Computed values

According to r2SCAN meta-GGA, the Pd_Ni defect (next to 4 Fe, 4 Ni and 4 Pt) in tetragonal Ni3PtCoFe3 in P4mm (site fraction 1/12) has a ΔE_sub of 0.31 eV. At the MACE-MPA-0 (machine-learned potential) level, the In_Ge defect in monoclinic SrBaGeSe4 in P21/m (site fraction 1/4) shows a ΔE_sub of 0.00 eV. At the rVV10 level, the Al_Ga defect (next to 1 Ga and 3 Se) in trigonal ordered In0.25Ga0.75Se0.5S0.5 in P-3m1 (site fraction 1/18) shows a ΔE_sub of -0.39 eV. According to DFT (PBEsol), the Cd_Al defect (site 2 of 2) in rhombohedral AlGa2As3 in R3 (site fraction 1/4) has a ΔE_sub of 1.38 eV. According to r2SCAN meta-GGA, the Si_Ag defect in chalcopyrite AISe (site fraction 1/10) (remark: doubtful) has a ΔE_sub of 2.68 eV. At the r2SCAN+rVV10 level, the Sb_Mo defect (3-fold site) in monoclinic ReMoS3Te in Pm (site fraction 1/4) shows a ΔE_sub of 3.52 eV. According to rVV10, the I_S defect (site 2 of 2) in 3R-moly disulfide in R3m (site fraction 1/32) has a ΔE_sub of 2.08 eV. According to SevenNet-l3i5 (machine-learned potential), the Sn_Ni defect in trigonal NiTi3S6 in P-31c (site fraction 1/4) has a ΔE_sub of -0.13 eV. According to HSE06 hybrid DFT, the Cd_Ga defect (site 2 of 3) in monoclinic Ga5InPAs5 in P2 (site fraction 1/10) (remark: doubtful: it includes the strain energy of another functional's geometry) has a ΔE_sub of 1.43 eV. According to r2SCAN meta-GGA, the Sb_Si defect (next to 8 Mo and 2 P) in tetragonal Mo10Si5P in I422 (site fraction 1/15) has a ΔE_sub of 3.51 eV. At the HSE06 hybrid DFT level, the C_O defect (site 1 of 2) in trirutile VTa2O6 (site fraction 1/24) (remark: not the ground state; doubtful: it includes the strain energy of another functional's geometry) shows a ΔE_sub of 6.49 eV. At the DFT-LDA level, the Mn_V defect (next to 1 Al, 7 Cr and 6 V) in monoclinic AlCr5V6 in C2/m (site fraction 1/12) (remark: doubtful: it includes the strain energy of another functional's geometry) shows a ΔE_sub of -0.05 eV.